Simulation summary

Within r²SCAN, orthorhombic C2 Ta3 (Immm) is found to have a magnetic moment per atom of 0.0 μB per atom.
La2Al2Pb3 (C2/m) was studied in r²SCAN, where its magnetic moment per atom equals 0.0 μB per atom.
Within HSEsol, orthorhombic As1 Cu1 K2 (Cmcm) is found to have a magnetic moment per atom of 0.0 μB per atom.
orthorhombic As2 Cs2 V1 (Ibam) was studied in r2SCAN+rVV10 (remark: the magnetic order is undecided), where its magnetic moment per atom equals 0.0 μB per atom.
Within rev-vdW-DF2, tetragonal Nb5 S2 (I4/mmm) is found to have a magnetic moment per atom of 0.0 μB per atom.
tetragonal Ge2 In2 Mg1 (P4/mbm) was studied in r2SCAN+rVV10, where its magnetic moment per atom equals 0.0 μB per atom.
monoclinic Cu3 K1 Te3 (P2_1/m) was studied in HSE, where its magnetic moment per atom equals 0.0 μB per atom.
Sr-åkermanite (Sr2MgSi2O7) (P-421m) was studied in r²SCAN, where its magnetic moment per atom equals 0.0 μB per atom.
1T-SiTe2 was studied in r2SCAN+rVV10, where its magnetic moment per atom equals 0.0 μB per atom.
Within vdW-DF3-opt2, monoclinic Ge1 Sc2 Te4 (C2/m) is found to have a magnetic moment per atom of 0.0 μB per atom.
triclinic ordered InTe0.5S2.5 (P1) was studied in r2SCAN+rVV10, where its magnetic moment per atom equals 0.0 μB per atom.
AgGaTeSe (I212121) was studied in r²SCAN, where its magnetic moment per atom equals 0.0 μB per atom.